Simulation summary

[r²SCAN] spinel Rh2MgO4: formation energy per atom = -1.50 eV per atom
[r2SCAN+U] FeMoO4 (space group P-1): formation energy per atom = -1.82 eV per atom [lab value: FeMoO4 (phase not stated): formation enthalpy = -1075 kJ/mol (298 K)]
[r²SCAN] NpKO4 (space group I4mm, No. 107): formation energy per atom = -2.56 eV per atom
[r²SCAN] Fe3Sr2As4 (space group Ccce, No. 68): formation energy per atom = -0.65 eV per atom
[r²SCAN] PbHgCa (space group P63mc, No. 186): formation energy per atom = -0.52 eV per atom
[r²SCAN] Mn2PtGe (space group P4/mmm): formation energy per atom = -0.43 eV per atom
[r²SCAN] YCu3Al4O12 (space group Im-3): formation energy per atom = -2.40 eV per atom
[r²SCAN] Cs2Np2F11 (space group Cm): formation energy per atom = -3.58 eV per atom